[DFT (r2SCAN)] Zn3V2O8 (C2/c): fixed-lattice dE_VBM/dT at 300 K = 0.38 meV/K, shift of the valence band top due to zero-point vibrations in a fixed cell = 243 meV, fixed-lattice ΔE_VBM(300 K) = 311 meV
[r2SCAN+rVV10 and HSE06] CuSn(NH3)2(OH)6 (P-1): ion-clamped dielectric constant = 2.80, vibrational part of the static dielectric constant = 3.53, refractive index (RI) = 1.67, Δn = 0.070, normal-incidence reflectivity from ε∞ = 0.064, electronic polarizability αe = 14.9 Å³ per formula unit
[DFT (r2SCAN)] pyrite-type AuSb₂: average linear CTE at 1000 K = 11.2 ppm/°C, average linear CTE at 1300 K = 11.3 ppm/°C
[r2SCAN + spin-orbit coupling] half-Heusler IrTiAs (F-43m) (remark: The undoped crystal's own electrons and holes change the coefficient by 10 μV/K or more up to 10¹⁸ per cm³ at 900 K, and the second set's often at heavier doping and lower temperature too. Those values hang on the gap, and on giving electrons and holes the same relaxation time. r2SCAN usually makes a gap too narrow. HSE06 gives these bands a gap of 1.42 eV): intrinsic carrier conc. (T = 600 K) = 7.5e+15 per cm³, intrinsic carrier conc. (T = 900 K) = 5e+17 per cm³
[DFT (r2SCAN)] ZnBi₂O₄ (C2/m) (remark: without LO-TO splitting): highest-frequency Γ mode without LO–TO splitting = 524 1/cm
[DFT (r2SCAN)] AlScCO (P6₃mc): refractive index for light polarized perpendicular to the c axis = 2.777, nc = 2.377
[DFT (r2SCAN)] Lu2O3 (R-3c): Lu root mean square displacement (1D RMSD) at 0 K = 0.029 angstrom, O root mean square displacement (1D RMSD) at 0 K = 0.054 angstrom
[HSE06 + spin-orbit coupling] Sc₂GeS₄ (Pnma): intrinsic carrier conc. (T = 900 K) = 9.5e+14 per cm³